Calculated properties

Task: estimate the DD-PBE0 on HSE06 geometries result for a vacancy neighboring a F interstitial (V$_{Si}$–F$_{i}$) in silicon (Si) (charge -1, spin 1, about C3v symmetry, nucleus: Si with 4 Si at 2.36 to 2.37 Å, 2.36 Å from the atom with the most spin, mean of 6 alike) (remark: rough, as it's sensitive to the k-mesh; the isotropic part lacks core polarization).
Answer: isotropic HFCC of ²⁹Si -4.41 MHz and anisotropic ²⁹Si hyperfine constant b (A∥ = a + 2b) -1.71 MHz